First-principles data

crystal	space group	theory	result
KPtPaSe3	Cmcm	r²SCAN+rVV10	closest Pt–Se contact distance 2.53 Å; closest Pa–Se contact distance 2.81 Å; closest K–Se contact distance 3.27 Å
RuSmAsO	P4/nmm, tetragonal	DFT (r2SCAN)	partial DOS of Sm 5d states at EF per eV and Sm atom 0.058; partial DOS of Ru 4d states at EF per eV and Ru atom 0.68; partial DOS of As 4s states at EF per eV and As atom 0.002; partial DOS of As 4p states at EF per eV and As atom 0.11; partial DOS of O 2p states at EF per eV and O atom 0.014
BiSb₃Te₃S₃	Cm, monoclinic	r²SCAN+rVV10	E_f -0.23 eV atom⁻¹
Sr3Ir2Ga9	Immm	DFT (r2SCAN)	400–700 nm absorption cross section per volume of a sphere in water in the small-particle limit 17 μm²/μm³; 700–1350 nm absorption cross section per volume of a sphere in water in the small-particle limit 5.2 μm²/μm³
LaYSc2	Amm2	DFT (r2SCAN)	total magnetic moment per atom 0.00 μB/atom
Ag5In6	C2/m	DFT (r2SCAN)	Ag 4d orbital occupancy per atom 9.8; centre of gravity of the occupied Ag 4d states with respect to the Fermi energy -5.12 eV; In 5s orbital occupancy per atom 1.3; centre of gravity of the occupied In 5s states with respect to the Fermi energy -5.24 eV; In 5p orbital occupancy per atom 2.1; centre of gravity of the occupied In 5p states with respect to the Fermi energy -3.50 eV
Au₂Pd₂Mg₃	C2/m, monoclinic	DFT (r2SCAN)	second-order elastic constant C46 6.6 GPa
CuAgSe₃	C2/c, monoclinic	DFT (r2SCAN)	N(EF) 0.39 per eV per atom
ScPtGa2	Cmcm	DFT (r2SCAN)	N(EF) 0.35 per eV per atom
La₃P₂Te	P3̄m1, trigonal	r²SCAN+rVV10	EFG Vzz (P) 0.55 ×10²¹ V/m²; (Vxx − Vyy)/Vzz at the P site 0.00; EFG Vzz (Te) 1.36 ×10²¹ V/m²; (Vxx − Vyy)/Vzz at the Te site 0.00
K₂SiAs₂	Ibam, orthorhombic	r²SCAN+rVV10	energy spacing of the two uppermost valence bands 0.74 eV
Ti(SeO3)2	P21/c	r²SCAN shifted to the HSE06 gap	absorption threshold for vertical transitions at α = 1 μm⁻¹ 4.18 eV; computed E_onset − Eg 0.15 eV; absorption threshold for vertical transitions at α = 10 μm⁻¹ 4.28 eV; direct optical absorption coefficient α at λ = 589 nm 0.00 per μm; ideal PCE at 0.5 μm absorber thickness (direct transitions only) 0.0 %
HfTiPdAu	P4mm	DFT (r2SCAN)	400–700 nm absorption cross section per volume of a sphere in water in the small-particle limit 14 μm²/μm³; 700–1350 nm absorption cross section per volume of a sphere in water in the small-particle limit 5.1 μm²/μm³
BiGaIn₂	P2₁/m, monoclinic	r²SCAN+rVV10	ρλ along the worst axis 14.7 ×10⁻¹⁶ Ω m²
VAlLa₂O₆	P2₁/c, monoclinic	r²SCAN+U	magnitude of the Al quadrupole coupling constant 0.685 MHz; highest nuclear quadrupole resonance frequency of aluminum 0.183 MHz; EFG Vzz (V) -7.67 ×10²¹ V/m²; (Vxx − Vyy)/Vzz at the V site 0.13; magnitude of the V quadrupole coupling constant 9.64 MHz; highest nuclear quadrupole resonance frequency of vanadium 2.06 MHz
ScZr5Zn4	P4/mmm	DFT (r2SCAN)	400–700 nm absorption cross section per volume of a sphere in water in the small-particle limit 14 μm²/μm³; 700–1350 nm absorption cross section per volume of a sphere in water in the small-particle limit 4.9 μm²/μm³